formula	space group	system	method	remark	energy of the lowest-lying plasmon mode for the most conducting or the mean polarization [eV]
Co<sub>4</sub>GaGe<sub>3</sub>	R3	-	r²SCAN, for the best-conducting or the mean polarisation	above a zero of ε1 at 0.48 eV that is too damped to count	19.40
Y<sub>3</sub>SnSe<sub>2</sub>	P-3m1	-	r²SCAN, for the best-conducting or the mean polarisation	above a zero of ε1 at 1.49 eV that is too damped to count	15.30
Pt2InGa	Pmmn	wavelength: 920, thickness: 10	r²SCAN, for the best-conducting or the mean polarisation	above a zero of ε1 at 9.46 eV that is too damped to count	13.17
KBaGa	P-3m1	wavelength: 633, thickness: 10	PBEsol, for the best-conducting or the mean polarisation	above a zero of ε1 at 1.30 eV that is too damped to count	7.43
Sb3Te2	R-3m	-	r²SCAN+rVV10, for the best-conducting or the mean polarisation	above a zero of ε1 at 0.96 eV that is too damped to count	16.54
Ta<sub>4</sub>FeGa	P4/mcc	-	r²SCAN, for the best-conducting or the mean polarisation	above a zero of ε1 at 0.40 eV that is too damped to count	20.28
Zr2Fe3Si	P63/mmc	-	r²SCAN, for the best-conducting or the mean polarisation	above a zero of ε1 at 0.44 eV that is too damped to count	18.26
YNi<sub>2</sub>Ge<sub>2</sub>	I4/mmm	-	r²SCAN+rVV10, for the best-conducting or the mean polarisation	above a zero of ε1 at 1.95 eV that is too damped to count	16.25
Y4TeS2	R-3m	-	r²SCAN+rVV10, for the best-conducting or the mean polarisation	above a zero of ε1 at 0.20 eV that is too damped to count	16.11
ZrPd<sub>2</sub>	I4/mmm	-	r²SCAN+rVV10, for the best-conducting or the mean polarisation	above a zero of ε1 at 1.64 eV that is too damped to count	10.76
Li<sub>2</sub>AgIn	F-43m	-	r²SCAN, for the best-conducting or the mean polarisation	-	2.93
ZrNbCu	P4/nmm	-	r²SCAN, for the best-conducting or the mean polarisation	above a zero of ε1 at 1.47 eV that is too damped to count	11.67